Formula & Space group & System & Method & Remark & Result \\
\hline
VH4O2Br2 & C2/m & - & GGA-PBEsol & not the ground state & net magnetic moment 0.3 μB per atom \\
Cd4Be2STe5 & P3m1 & - & PET-OMAD-S (machine-learned potential) & - & formation energy -0.3 eV per atom \\
Pb3Sn2S3Se2 & R3m & at a pressure of 2 GPa & optB88-vdW & - & volume 27 Å³ per atom \\
InCuSn & F-43m & - & r²SCAN & - & resistivity at 300 K 8 μΩ cm \\
RbBiTe2 & R-3m & - & LDA & - & mean electron effective mass 0.13 electron masses \\
PbSb2O6 & C2/m & - & HSE & - & lowest optical phonon at the zone centre (negative if imaginary) 33.35 cm⁻¹ \\
CsLiPtF6 & P312 & same cell size and shape as RbLiPtF6 & GGA-PBEsol & - & lowest optical phonon at the zone centre (negative if imaginary) 49.43 cm⁻¹; mean electronic relative permittivity 2.385; long-wavelength refractive index (mean over directions) 1.544; birefringence (extraordinary less ordinary index) -0.014 \\
Sc3In3GaN7 & R3m & - & r²SCAN & - & hole mass (harmonic mean over directions) 0.492 m_e \\
Cu2TiSe3 & C2/m & same cell size and shape as Cu2HfSe3 & HISS+SOC & - & calculated band gap 1.2 eV \\
Hf2TiN2 & R3m & - & PET-MAD-S 1.6 (machine-learned potential) & - & elastic constant C11 287.6 GPa; elastic constant C12 80.78 GPa; elastic constant C13 97.98 GPa; elastic constant C33 369.4 GPa; elastic constant C44 7.04 GPa \\
B20 PtAl & - & +1.6% (111) biaxial strain & optPBE-vdW & - & density of states within about 0.2 eV of the Fermi level 0.234 states/eV per atom; energy relative to the unstrained cell 6.262 meV/atom; mean in-plane stress, positive in tension 4.054 GPa \\
ZrPtCoAl & F-43m & - & GGA-PBEsol & not the ground state & lowest optical phonon at the zone centre (negative if imaginary) 109.0 cm⁻¹ \\